First-principles data

formula & space group & system & method & result \\
\hline
SrCaAuN (001) & Cmcm & d_slab = 9.8 Å & DFT-r2SCAN & mean nearest-neighbour distance 2.584 Å; film thickness t from the outermost nuclear positions 7.465 Å; smallest interatomic separation 2.397 Å \\
SrCa2Ga2 (100) & I4/mmm & d_slab = 7.3 Å & DFT-r2SCAN & mean nearest-neighbour distance 2.877 Å; film thickness t from the outermost nuclear positions 5.675 Å; smallest interatomic separation 2.334 Å \\
MnFe5Ni6 & C2/m & (100) surface, 12.2 Å film & DFT-PBEsol & mean nearest-neighbour distance 2.443 Å; film thickness t from the outermost nuclear positions 10.18 Å; smallest interatomic separation 2.434 Å \\
Sn2HfSiO6 & R3 & sheet, 3L & r²SCAN+rVV10 & mean nearest-neighbour distance 1.897 Å; z_max − z_min of the atomic positions 17.97 Å; mean layer spacing 6.819 Å \\